Computed values

K₃NaH₄ (#221)
functional: HSE06+D3
net magnetic moment: 0.0 μB per atom

Mg₂Ti₃CN₄ (#166)
functional: DFT (r2SCAN)
shear modulus: 174.5 GPa
Young's modulus: 416 GPa

scheelite-type SrZnF₄
functional: hybrid DFT (HSE06)
electronic permittivity: 2.12
lowest optical vibration: 74 cm⁻¹
top vibration frequency: 498 cm⁻¹

BaTl₃ (#221)
functional: DFT (r2SCAN)
calculated band gap: 0.0 eV

Rb3LuGe3O9 (C2221)
functional: DFT (r2SCAN)
volume: 19 Å³ per atom

CoB (cobalt monoboride) (#62)
functional: DFT (r2SCAN)
density: 7.67 g/cm³
energy above competing phases: -128 meV/atom
cohesive energy: 5.75 eV/atom
states at Fermi level: 0.11 per eV per atom
experiment: density 7.29 g/cm³

PrScCl₆ (#174)
functional: r2SCAN+rVV10
volume: 24 Å³ per atom

YF3 (Pm-3m)
functional: DFT (r2SCAN)
net magnetic moment: 0.0 μB per atom